Simulation summary

NiRuIr [Ama2, no. 40]
functional: DFT-r2SCAN
R(450 nm): 69 %
R(550 nm): 70 %
R(633 nm): 72 %
R(650 nm): 72 %

Mg₆InBi [P4/mmm, no. 123]
functional: DFT-r2SCAN
R(450 nm): 76 %
R(550 nm): 76 %
R(633 nm): 72 %
R(650 nm): 71 %

Zr₄RhC₂ [Cmcm, no. 63]
functional: DFT-r2SCAN
R(450 nm): 41 %
R(550 nm): 45 %
R(633 nm): 50 %
R(650 nm): 50 %

SrMg₅Sn₃ [Cmcm, no. 63]
functional: DFT-r2SCAN
R(450 nm): 62 %
R(550 nm): 58 %
R(633 nm): 57 %
R(650 nm): 56 %

ScZr₂Ir₃ [P3̄m1, no. 164]
functional: DFT-r2SCAN
R(450 nm): 36 %
R(550 nm): 34 %
R(633 nm): 46 %
R(650 nm): 49 %

DyRhGe [Pnma, no. 62]
functional: DFT-r2SCAN
R(450 nm): 43 %
R(550 nm): 47 %
R(633 nm): 43 %
R(650 nm): 42 %

Fe₂AlGe [P4/mmm, no. 123]
functional: DFT-r2SCAN
R(450 nm): 43 %
R(550 nm): 45 %
R(633 nm): 51 %
R(650 nm): 52 %

YIrZn₂ [Pnma, no. 62]
functional: DFT-r2SCAN
R(450 nm): 52 %
R(550 nm): 48 %
R(633 nm): 48 %
R(650 nm): 48 %